With r2SCAN+rVV10, we obtain for pyrrole adsorbed on bare NiAl(110) (not dissociated, surface concentration 1.08E14 cm-2) a minimum non-bonding separation of adsorbate C from surface Al of 3.07 Å.